With r2SCAN, we obtain for O interstitial near the amorphous HfO₂/amorphous Al₂O₃ interface (3.2 Å into the amorphous HfO2 from interface 2, bonded to 1 Al + 1 Hf + 1 O at charge +2, bonded to 1 Al + 2 Hf at charge -2, Fermi level at the VBM of amorphous HfO2, against O2 molecules) (remark: one site in one model; not checked against measurements) a formation energy for a defect charge of +1 of 0.20 eV, a formation energy for a defect charge of 0 of 0.70 eV and a formation energy for a defect charge of -1 of 2.05 eV.
Calculations on an O vacancy near the interface of amorphous La2O3 on amorphous SiO2 (3.1 Å into the amorphous La2O3 from interface 1, at a site bonded to 4 La, Fermi level at the VBM of amorphous La2O3, against O2 molecules) with HSE06 (remark: one site in one model; not checked against measurements) yield a formation energy for a defect charge of +1 of 1.73 eV and a formation energy for a defect charge of 0 of 5.87 eV.
With optB88-vdW//rev-vdW-DF2, we obtain for Cu(cyclo[CH2CH2CHCHCH2CHCHCH])(hfac) adsorbed on Al/Cu-terminated η2-CuAl(001) (axes b < c < a) (hfac: hexafluoroacetylacetonate) (remark: the same calculation in rev-vdW-DF2 missed its lab check; close to its periodic image, so may depend on the cell's size) a formation energy w.r.t. Cu(s) + CH₄(g) + H₂O(g) + HF(g) + H₂(g) of 13.79 eV.
Calculations on an interstitial C defect in the near-interface region of a SiO₂/4H-SiC(11̄00) stack (0.9 Å into the 4H-SiC from interface 1, bonded to 3 C at charge +2, bonded to 3 C + 1 Si at charge -2, Fermi level at the VBM of 4H-SiC, against graphite) with HISS (remark: one site in one model; includes a wider rearrangement of the stack; the defect moves or rebonds away from this site; not checked against measurements) yield a formation energy for a defect charge of +1 of 1.72 eV, a formation energy for a defect charge of 0 of 3.73 eV, a formation energy for a defect charge of -1 of 7.01 eV and a formation energy for a defect charge of -2 of 10.89 eV.
Calculations on O atom on the mixed Al/Ir-terminated IrAl(110) surface carrying 11.7 extra Al per nm² (in-plane cell area 1.02 nm²) with optB88-vdW//rev-vdW-DF2 (remark: the same calculation in rev-vdW-DF2 missed its lab check on clean surfaces) yield a formation energy relative to H₂O(g) and H₂(g) of -2.30 eV and a ΔE_ads relative to the clean surface (positive = weaker adsorption) of -1.78 eV.
Calculations on a single Si vacancy in the near-interface region of Si₄O₅N₂ on (001)-oriented Si (in Si, d = 7.7 Å from interface 1, site CN = 4 (Si), EF − EV(Si) = 0, referenced to Si) with HISS (remark: one site in one model; not checked against measurements) yield a formation energy for a defect charge of +2 of 4.16 eV, a formation energy for a defect charge of -1 of 5.37 eV and a formation energy for a defect charge of -2 of 6.76 eV.
Calculations on an In vacancy near the interface of pseudomorphic In0.5Ga0.5As on InP(001) (2.2 Å into the In0.5Ga0.5As from interface 1, at a site bonded to 4 As, Fermi level at the VBM of In0.5Ga0.5As, against tetragonal In) with HISS (remark: one site in one model; the defect moves or rebonds away from this site; a hybrid's energy for a metal is a doubtful reference; not checked against measurements) yield a formation energy for a defect charge of +3 of 2.93 eV, a formation energy for a defect charge of +2 of 3.29 eV and a formation energy for a defect charge of +1 of 3.07 eV.
Calculations on CH₂CH₂I* on hfac-precovered Rh(111) (1.3 hfac/nm²) (1.57 nm² cell, hfac: hexafluoroacetylacetonate) with r²SCAN+rVV10//rev-vdW-DF2 (remark: the same calculation in rev-vdW-DF2 missed its lab check on clean surfaces; an adsorbed state may be short-lived; the slab's lower magnetic state isn't used) yield a formation energy referenced to gas-phase CH₄, HI and H₂ of 0.27 eV.
Calculations on AlH3Cl adsorbed on Al/Ru-terminated RuAl(110) with r²SCAN+rVV10//rev-vdW-DF2 (remark: the same calculation in rev-vdW-DF2 missed its lab check; the slab's lower magnetic state isn't used) yield a formation energy relative to Al(s), HCl(g) and H₂(g) of -4.11 eV.
With r2SCAN, we obtain for H_i in the interfacial region of HfO₂ on Si(001) (0.1 Å into the amorphous HfO2 from interface 2, the lower (001) face of Si against HfO2, bonded to 2 Si at charge +1, bonded to 1 Si at charge -1, Fermi level at the VBM of Si, against H2 molecules) (remark: one site in one model; its rebonding leaves an atom further out short of a bond; not checked against measurements) a formation energy for a defect charge of 0 of 0.84 eV.
With HISS, we obtain for oxygen interstitial near the interface between monoclinic HfO₂(001) and amorphous SiO₂ (a-SiO₂ at 5.5 Å from interface 1, q = +2 with 1 bonded O, q = -2 with 2 bonded Si, Fermi level at EV of monoclinic HfO₂, against gas-phase O₂ molecules) (remark: one site in one model; not converged with the cell's size; its depth differs with its charge; not checked against measurements) a formation energy for a defect charge of -2 of 6.37 eV.
Calculations on oxygen vacancy in amorphous indium–tungsten–zinc oxide (In:W:Zn atomic ratio 3:1:2) (mean of 3 O sites each with 2 In nearest neighbours, EF = E_CBM, ½O₂ reference) with HSE06 (remark: a learned potential made the glass; not checked against measurements; single trapped electrons weren't searched, and may be lower in hybrids; some of its traps are shallow in r2SCAN, and may ionise in a larger cell; at some sites another trap is over 1 eV lower) yield an energy of formation for charge state 0 of 3.69 eV.